Ge3Si (P-6m2), point defect V(Si)⁰, in the germanium-rich limit, using a cell of 32 atoms by PET-OMat-S (machine-learned potential) → defect formation energy 2.6 eV
(11-20)-oriented GaIn3N4 surface (R3m), film thickness 3.4 Å by DFT-HSE06 → electron affinity 3.9 eV
Al3Ga3In2N8 (Pm), point defect Mn(Al) (site 2 of 3), 1 in every 6 substituted by DFT-PBEsol → net spin moment of the cell 4 μB, largest spin moment on one atom 3.443 μB
Ge5SiAsP5 (Cm) by PBE+D3(BJ) → bulk modulus 43 GPa
(100)-oriented TiHfSi2 surface (Pmn21), film thickness 7.4 Å by RPBE → density of states within about 0.2 eV of the Fermi level 0.573 states/eV per atom
(100)-oriented Sn2CdO3 surface (C2/m), film thickness 13.7 Å by DFT-r2SCAN → ionization energy 4.2 eV
CuFeSe2 (P3m1), (11-20) surface, 5.9 Å film by DFT-PBE → surface energy 0.1 J/m2
Sn2SSe (P21/m), 2D sheet, 2 monolayers by LAK → ionization energy 4.3 eV
Cd3Nb (Pm-3m) by RPBE (remark: doubtful: it includes the strain energy of another functional's geometry) → energy of formation 0.2 eV/atom
platinum disulfide (P-3m1), point defect P(S), (0001)-oriented, in-plane biaxial strain of -0.8%, 1 of 18 sites doped by DFT-r2SCAN → computed gap between filled and empty levels 0.000 eV
ZrWSeTe3 (P3m1), point defect Sb(Zr), 1 in every 4 substituted by optB88-vdW (remark: doubtful: it includes the strain energy of another functional's geometry) → substitution energy 3.6 eV
GaAlIn6Te8 (Amm2) by PBE0 → computed band gap 1.3 eV